With PET-OMat-S (machine-learned potential), we obtain for tetragonal ZnNi2Au (#119) a B_0 of 155 GPa.